Calculated properties

ScPd2Ga (Fm-3m), (211) surface by DFT (r2SCAN) -> γ_surf 1.50 J/m^2
orthorhombic V2Zn3N5 (No. 36) by DFT (r2SCAN) -> G-modulus 63 GPa, Young's modulus 167 GPa
orthorhombic CoAlB3O8H (No. 33) by DFT (r2SCAN) -> cell volume per atom 13.2 Å³ per atom
monoclinic VGa2CoTe6 (No. 10) by r2SCAN+rVV10 -> volumetric mass density 6.39 g/cc, cohesive energy (E_coh) 3.41 eV/atom, N(EF) 0.171 per eV per atom
trigonal Mg3LaN3 (No. 162) by DFT (r2SCAN) -> volumetric mass density 4.11 g/cc, energy relative to the most stable decomposition products 208 meV per atom, cohesive energy (E_coh) 4.24 eV/atom
hexagonal PdCu2GeO5 (No. 194) by DFT (r2SCAN) -> volumetric mass density 6.49 g/cc, energy relative to the most stable decomposition products 273 meV per atom, cohesive energy (E_coh) 4.15 eV/atom, N(EF) 0.37 per eV per atom
Lu2Fe9B (P6/mmm) by DFT (r2SCAN) -> cell volume per atom 13.6 Å³ per atom
GaSnSbSe5 (C2/m), no spin by r2SCAN+rVV10 -> volumetric mass density 5.25 g/cc, cohesive energy (E_coh) 3.28 eV/atom